Calculated properties

When a (0 0 1)-oriented surface of orthorhombic MgZn2Cl6 (magnesium zinc chloride) (space group Pmmn, #59) is calculated with r2SCAN+rVV10, the surface energy is 0.1 J/m^2.